When the Sn_4 cluster on H-terminated 4H-SiC(0001) (one H per top-layer Si atom) (unreacted with the surface) is calculated with r2SCAN+rVV10 (remark: this method missed its lab check), the energy of the heaped or upright form relative to the flat-lying form is 0.23 eV.
When a 6-atom Nb cluster on α-cristobalite SiO2(101) with 4.9 single silanols per nm² (unreacted with the surface) is calculated with rev-vdW-DF2 (remark: the same calculation in r2SCAN+rVV10 missed its lab check; rests on an intact structure that is metastable against reacting with the surface; the flat form isn't level), the energy of the heaped or upright form relative to the flat-lying form is -2.59 eV.
We ran RPBE on a 6-atom Pd cluster on bare RuO2(110) (unreacted with the surface) (remark: the same calculation in r2SCAN+rVV10 missed its lab check; the slab's magnetism may be an artefact) and found that its energy of the heaped or upright form relative to the flat-lying form is -0.29 eV.
We ran r2SCAN+rVV10 on a 4-atom In cluster on a free monolayer of MoS2, with one top S in 16 missing (unreacted with the surface) (remark: this method missed its lab check; the flat form isn't level) and found that its energy of the heaped or upright form relative to the flat-lying form is 0.24 eV.
We ran PBEsol on Pd_2 cluster on the clean GaAs(110) surface (unreacted with the surface) (remark: the same calculation in r2SCAN+rVV10 missed its lab check; an atom lies within the surface) and found that its energy of the heaped or upright form relative to the flat-lying form is 0.92 eV.
We ran RPBE on Re cluster with 6 atoms on Pt(111) (unreacted with the surface) (remark: the same calculation in r2SCAN+rVV10 missed its lab check) and found that its energy of the heaped or upright form relative to the flat-lying form is 0.23 eV.
When rhenium cluster (n = 4) on a bare monoclinic-phase HfO2(-111) substrate (unreacted with the surface) is calculated with r2SCAN+rVV10 (remark: this method missed its lab check; rests on an intact structure that is metastable against reacting with the surface), the energy of the heaped or upright form relative to the flat-lying form is 0.63 eV.
When Nb_3 cluster on the clean GaN(10-10) surface (unreacted with the surface) is calculated with PBEsol (remark: the same calculation in r2SCAN+rVV10 missed its lab check; the flat form isn't level), the energy of the heaped or upright form relative to the flat-lying form is 1.35 eV.
When Sb5 adsorbed on single-layer 1T-HfS2 (unreacted with the surface) is calculated with rev-vdW-DF2 (remark: the same calculation in r2SCAN+rVV10 missed its lab check), the energy of the heaped or upright form relative to the flat-lying form is -1.32 eV.
We ran rev-vdW-DF2 on Bi_6 cluster on the bare buckled-dimer Si(100) surface in its p(2×2) cell (unreacted with the surface) (remark: the same calculation in r2SCAN+rVV10 missed its lab check) and found that its energy of the heaped or upright form relative to the flat-lying form is 0.61 eV.
When Zn_4 on TiN(111):F, with F in all sites of the next N layer (unreacted with the surface) is calculated with RPBE (remark: the same calculation in r2SCAN+rVV10 missed its lab check; an idealized termination), the energy of the heaped or upright form relative to the flat-lying form is -0.32 eV.
When a 6-atom Cu cluster on bare monoclinic WO3(001) (unreacted with the surface) is calculated with HSE06+D3(BJ)//r2SCAN+rVV10 (remark: the same calculation in r2SCAN+rVV10 missed its lab check; the program warned about an electronic state; the flat form isn't level), the energy of the heaped or upright form relative to the flat-lying form is -0.85 eV.
When cobalt cluster (n = 4) on a bare monoclinic-phase ZrO2(-111) substrate (unreacted with the surface) is calculated with r2SCAN+rVV10 (remark: this method missed its lab check), the energy of the heaped or upright form relative to the flat-lying form is 0.17 eV.
We ran HSE06+D3(BJ)//r2SCAN+rVV10 on Ni_6/TiO2(110) (rutile, clean surface) (unreacted with the surface) (remark: the same calculation in r2SCAN+rVV10 missed its lab check; the program warned about an electronic state; depends on the slab's thickness) and found that its energy of the heaped or upright form relative to the flat-lying form is -0.56 eV.
When In_5 cluster on the bare buckled-dimer Ge(100) surface in its p(2×2) cell (unreacted with the surface) is calculated with r2SCAN+rVV10 (remark: this method missed its lab check; the flat form isn't level), the energy of the heaped or upright form relative to the flat-lying form is 0.03 eV.
We ran HSE06+D3(BJ)//r2SCAN+rVV10 on Mn_4 cluster on the clean MgO(100) surface (unreacted with the surface) (remark: the same calculation in r2SCAN+rVV10 missed its lab check) and found that its energy of the heaped or upright form relative to the flat-lying form is 0.20 eV.
We ran rev-vdW-DF2 on a 6-atom Mg cluster on monolayer MoSe2 (unreacted with the surface) (remark: the same calculation in r2SCAN+rVV10 missed its lab check; a larger cell may hold a lower, longer shape; rests on an intact structure that is metastable against reacting with the surface) and found that its energy of the heaped or upright form relative to the flat-lying form is 0.27 eV.
We ran PBEsol on a 6-atom Mn cluster on Ta(110) (unreacted with the surface) (remark: the same calculation in r2SCAN+rVV10 missed its lab check; its magnetic state differs between methods) and found that its energy of the heaped or upright form relative to the flat-lying form is 1.13 eV.
We ran HSE06+D3(BJ)//r2SCAN+rVV10 on Au_6 cluster on the clean InP(110) surface (unreacted with the surface) (remark: the same calculation in r2SCAN+rVV10 missed its lab check; rests on an intact structure that is metastable against reacting with the surface; the flat form isn't level) and found that its energy of the heaped or upright form relative to the flat-lying form is 0.26 eV.
We ran rev-vdW-DF2 on a 4-atom In cluster on β-Si3N4(10-10) with 4.5 NH2 and 4.5 NH per nm² (unreacted with the surface) (remark: the same calculation in r2SCAN+rVV10 missed its lab check; may include a change of the surface itself) and found that its energy of the heaped or upright form relative to the flat-lying form is 0.47 eV.
When Ni2 adsorbed on single-layer 1T-PtSe2 (unreacted with the surface) is calculated with PBEsol (remark: the same calculation in r2SCAN+rVV10 missed its lab check; rests on an intact structure that is metastable against reacting with the surface), the energy of the heaped or upright form relative to the flat-lying form is 0.91 eV.
When Fe_2 cluster on monolayer WS2 (unreacted with the surface) is calculated with r2SCAN+rVV10 (remark: this method missed its lab check; rests on an intact structure that is metastable against reacting with the surface), the energy of the heaped or upright form relative to the flat-lying form is 0.15 eV.
We ran PBEsol on Sn4 adsorbed on single-layer 1T-SnS2 (unreacted with the surface) (remark: the same calculation in r2SCAN+rVV10 missed its lab check) and found that its energy of the heaped or upright form relative to the flat-lying form is 0.22 eV.
We ran PBEsol on Ta_6 cluster on monolayer MoTe2 (unreacted with the surface) (remark: the same calculation in r2SCAN+rVV10 missed its lab check; the program warned about an electronic state; the flat form isn't level) and found that its energy of the heaped or upright form relative to the flat-lying form is -3.22 eV.
We ran PBEsol on a cluster of 3 Zn atoms on the clean β-Mo2N(001) surface (unreacted with the surface) (remark: the same calculation in r2SCAN+rVV10 missed its lab check) and found that its energy of the heaped or upright form relative to the flat-lying form is 1.55 eV.
When Pt cluster with 6 atoms on Rh(111) (unreacted with the surface) is calculated with PBEsol (remark: the same calculation in r2SCAN+rVV10 missed its lab check; a larger cell may hold a lower, longer shape), the energy of the heaped or upright form relative to the flat-lying form is 1.24 eV.
When a 3-atom zinc nucleus on the clean distorted cubic TaN(100) surface (unreacted with the surface) is calculated with r2SCAN+rVV10 (remark: this method missed its lab check; the slab's magnetism may be an artefact; a soft, vacancy-free slab, unlike the real crystal), the energy of the heaped or upright form relative to the flat-lying form is 0.70 eV.
We ran PBEsol on Pt_4 cluster on the clean TiC(100) surface (unreacted with the surface) (remark: the same calculation in r2SCAN+rVV10 missed its lab check) and found that its energy of the heaped or upright form relative to the flat-lying form is 0.23 eV.
We ran r2SCAN+rVV10 on In_3 cluster on the clean RuAl(110) surface (unreacted with the surface) (remark: this method missed its lab check; the program warned about an electronic state; the slab's magnetism may be an artefact) and found that its energy of the heaped or upright form relative to the flat-lying form is 1.42 eV.
We ran PBEsol on Sb_4 adsorbed on the (2×1) O/W(110) surface with 0.50 ML O in triply coordinated sites (unreacted with the surface) (remark: the same calculation in r2SCAN+rVV10 missed its lab check; a larger cell may hold a lower, longer shape; the flat form isn't level) and found that its energy of the heaped or upright form relative to the flat-lying form is 0.91 eV.
We ran r2SCAN+rVV10 on a 5-atom Zn cluster on Co(0001) (unreacted with the surface) (remark: this method missed its lab check; a larger cell may hold a lower, longer shape; the program warned about an electronic state) and found that its energy of the heaped or upright form relative to the flat-lying form is 0.38 eV.
When Bi_5 cluster on the clean ZrN(100) surface (unreacted with the surface) is calculated with r2SCAN+rVV10 (remark: this method missed its lab check; the program warned about an electronic state; the flat form isn't level), the energy of the heaped or upright form relative to the flat-lying form is 0.30 eV.